DFT results

Cu6SnMoS8 (space group F-43m), at 8 GPa / HSE06 hybrid DFT / a: 10.49 Å / crystallographic density D<sub>x</sub>: 4.900 g/cm³ / mean NN distance: 2.242 Å / min. S–1NN distance: 2.234 Å / largest S–ligand distance in the first coordination shell: 2.362 Å / volume change: -10.23 %; vs lab value: Cu6SnMoS8 (hemusite) at ambient pressure: density 4.469 g/cm³ (calculated from X-ray cell)
Ti3S (space group P6322) / DFT (PBEsol) (remark: doubtful: the average over energy may be far from the value at the Fermi level itself, and can even change the other way) / electronic DOS in a window of about ±0.2 eV centered on the Fermi energy: 0.686 states/eV per atom